Calculated properties

LAK on r2SCAN geometries run on anatase TiO2 (I41/amd) with Ge on 6.25% of the Ti sites (1.8×10²¹ cm⁻³), periodic array of neutral dopants, at the undoped r2SCAN lattice, no spin-orbit coupling (remark: not checked against measurements) finished: CB velocity ratio (doped/undoped, corrected for zone folding, at the EF expected for 1 e⁻ per dopant) = 0.98, fraction of spectral weight remaining in the unfolded conduction band at the one-electron-per-dopant filling level = 89 %, Ge-projected weight of the conduction band at the EF expected for one electron per dopant = 0.0 %, conduction-band character from the original atom on the dopant site before substitution, at the one-electron-per-dopant Fermi level = 6.0 %
rev-vdW-DF2 run on reaction Mo(PhMe)2* → Mo(cyclo[C(CH2)CHCHCHCHCH])(PhMe)* + H* on Mo(110) precovered with 9.1 O per nm², A = 1.75 nm² (remark: the barrier may be too high, as the path starts above the reactants' lowest state; the layer rearranges into a higher form than its reference, and a lower one may exist) finished: dTS(C-H), breaking bond = 1.52 Å, absolute value of the transition-state imaginary frequency, frozen slab = 1026 1/cm, net Bader charge of the adsorbate at the transition state = -0.38 e, ZPE(TS) − ZPE(reactant state) = -0.25 eV
RPBE//rev-vdW-DF2 run on CH3CHI adsorbed on Rh(111) precovered with 9.9 F per nm², 1.01 nm² cell (remark: the same calculation in rev-vdW-DF2 missed its lab check on clean surfaces; an adsorbed state may be short-lived) finished: ΔEf (vs. CH₄(g), HI(g), H₂(g)) = 1.94 eV
RPBE//rev-vdW-DF2 run on CH₃N(C)CH₂C(CH₃)O on Ni(111) (remark: the same calculation in rev-vdW-DF2 missed its lab check) finished: formation energy ΔEf with respect to gaseous CH₄, NH₃, H₂O and H₂ = 7.42 eV
HSE06 ΔSCF on r2SCAN geometries run on tetragonal HfO₄Si in No. 141, Bi at the Hf position, charge -1, atom: Si with 4 O at 1.61 to 1.63 Å, 3.0 Å from the defect (remark: such values missed their lab check; the frozen core may make Si's shifts 10 to 20% too large) finished: binding-energy shift of the Si 2p photoemission peak from its position in the defect-free material = -0.50 eV
r2SCAN+rVV10 run on a-SiOₓ (x = 1.75, Si₄₀O₇₀ model), one He atom, at one cell's bottleneck, in a ring of 7 Si and 7 O atoms, centred 2.07 Å from the nearest atom of the undisturbed glass, closest contact He to O 2.28 Å, at the transition state (remark: the glass is a bond-switching model) finished: guest harm. vib. freq. (highest, glass fixed) = 510 1/cm, 2nd highest harmonic vibrational wavenumber of the guest in the rigid glass = 300 1/cm
PBE0-D3(BJ)/SMD//B3LYP-D4 with no outer waters run on aqueous conversion of [Sr(C6H5O2)(H2O)7]⁺ (square antiprismatic, singlet, ligand bound by 1 phenolic O, protonated at phenolic O) to [Sr(C6H5O2)(H2O)6]⁺ (dodecahedral, singlet, ligand bound by 1 phenolic O and 1 phenolic OH, protonated at coordinated phenolic O), balanced by liquid water; ligand, in any protonation state: catecholate (remark: not checked against measurements) finished: ΔG⦵ at 25 °C = -4.9 kJ mol⁻¹
DD-PBE0 on HSE06 geometries run on β-N₄Si₃, Tc at the Si position, charge +1, spin 1, about Cs symmetry, nucleus: Si with 4 N at 1.72 to 1.75 Å, 3.09 Å from the atom with the most spin, mean of 2 alike (remark: the isotropic part lacks core polarization) finished: ²⁹Si isotropic hf coupling (Axx + Ayy + Azz)/3 = -8.45 MHz, b(²⁹Si) (A∥ = a + 2b) = -0.87 MHz
r2SCAN on HSE06 geometries run on orthorhombic N₂OSi₂ in No. 36, Bi at the Si position, charge -2, spin 1/2, about C1 symmetry, nucleus: O with 2 Si at 1.61 to 1.66 Å, 5.27 Å from the atom with the most spin (remark: this charge is never the stable one) finished: quadrupolar coupling constant χ of oxygen-17 = -4.65 MHz, local spin population from Voronoi analysis = 0.008 electrons
r2SCAN run on a Ge dangling bond (backed by two Ge and one Si) near the interface of SiO2 on relaxed Si0.25Ge0.75(001), 0.5 Å into the Si0.25Ge0.75 from interface 2, total charge 0, reaction: Ge-H → bare Ge + H in a nearby bond (remark: one path at one site in one model; the same calculation in HSE06 missed its lab check) finished: total-energy change from initial to final state = 1.33 eV
rev-vdW-DF2 run on reaction Cu(Me-amd)* → Cu* + Me-amd* on Al-terminated θ-CuAl2(001), Me-amd: N,N'-dimethylacetamidinate (remark: the saddle has no imaginary mode on a rigid slab) finished: dTS(Cu-N), breaking bond = 2.89 Å, net Bader charge of the adsorbate at the transition state = -1.69 e, ZPE(TS) − ZPE(reactant state) = -0.01 eV
rev-vdW-DF2 run on the reaction CO2* → CO* + O* on Al-terminated NiAl(100) (remark: not checked against measurements) finished: ΔE of reaction with adsorbates at infinite separation = -0.75 eV
binary-encounter-Bethe (BEB) theory on G0W0 levels//ωB97X-D3(BJ) run on gaseous ZrClBr2, name: dibromochlorozirconium (remark: not checked against measurements) finished: total electron-impact ionization cross section at 10 eV = 0.215 Å², total electron-impact ionization cross section at 12 eV = 0.742 Å², total electron-impact ionization cross section at 15 eV = 3.64 Å², total electron-impact ionization cross section at 20 eV = 7.93 Å², total electron-impact ionization cross section at 30 eV = 12.9 Å², total electron-impact ionization cross section at 50 eV = 16.2 Å²
transition-state theory with Eckart tunneling on CCSD(T)//ωB97X-D3(BJ) run on the gas-phase silylation MoOCl3 + SiH2Cl2 → MoO(SiHCl2)Cl2 + HCl (remark: not checked against measurements; its basis overbinds saddles with such heavy atoms, so the barrier is probably too low) finished: log10 k at 100 °C (high-pressure limit, k in cm³ molecule⁻¹ s⁻¹) = -30.9, log10 k at 200 °C (high-pressure limit, k in cm³ molecule⁻¹ s⁻¹) = -27.6, log10 k at 300 °C (high-pressure limit, k in cm³ molecule⁻¹ s⁻¹) = -25.4, log10 k at 400 °C (high-pressure limit, k in cm³ molecule⁻¹ s⁻¹) = -23.8
optB88-vdW//rev-vdW-DF2 run on elementary reaction Ir(acac)3(ads) → Ir(CH₃C(O)CHC(CH₂)O)(acac)2(ads) + H(ads) on the Ir(100) surface, acac: acetylacetonate (remark: the same calculation in rev-vdW-DF2 missed its lab check) finished: activation energy from the adsorbed reactant = 0.75 eV, transition-state energy referenced to the vapor-phase reactant = -2.38 eV
r2SCAN run on m-O₂Zr, Ta at the Zr position complexed with Ca at the Zr position, charge state -1 finished: Bader charge of one Zr atom 4.2 Å from the defect center = 2.63 e, Bader charge of one O atom 4.2 Å from the defect center = -1.35 e, Bader charge of one Zr atom 4.9 Å from the defect center = 2.64 e